Calculated properties

VS2, atomically thin sheet by PBEsol → avg. NN distance rNN 2.331 Å, geometric thickness (center to center of the outermost atoms) 2.947 Å, unit cell dimension a 3.129 Å, average distance from the V site to its 6 nearest neighbors 2.331 Å
trigonal Al3Ti9C2N in P-3m1, -3.6% (10-10) biaxial strain, out-of-plane dimension fixed by r²SCAN → avg. NN distance rNN 2.181 Å, d_min(N–first shell) 2.001 Å, longest N bond length in the first coordination shell 2.044 Å
ScIn3Se4Te2 in Cm, on the lattice of ScSb3Se4Te2 by rev-vdW-DF2 → avg. NN distance rNN 2.741 Å, mean first-shell distance ⟨R⟩ for the In site 2.919 Å
orthorhombic Sn2Zn2Sr3 in Immm, +3% (001) biaxial strain, out-of-plane dimension fixed by r²SCAN → avg. NN distance rNN 2.977 Å, d_min(Zn–first shell) 2.495 Å, longest Zn bond length in the first coordination shell 2.740 Å
theta-Al2O3, +3.6% [100] uniaxial strain, lateral dimensions fixed by HSE06 → avg. NN distance rNN 1.797 Å, d_min(O–first shell) 1.764 Å, longest O bond length in the first coordination shell 2.009 Å
Sc2BiSbS6 in Cm, on the lattice of Sc2BiSbSe6 by r²SCAN+D3(BJ) → avg. NN distance rNN 2.609 Å, mean first-shell distance ⟨R⟩ for the S site 2.753 Å
tetragonal Al4SnFe5 in P4/mmm, with the lattice vectors of Fe5GaAl4 by PBEsol → avg. NN distance rNN 2.453 Å, average distance from the Sn site to its 8 nearest neighbors 2.562 Å
monoclinic RuZr4Si4 in C2/m, [010], [001] shear strain component = +2.4% by r²SCAN → avg. NN distance rNN 2.541 Å, d_min(Ru–first shell) 2.369 Å, longest Ru bond length in the first coordination shell 2.408 Å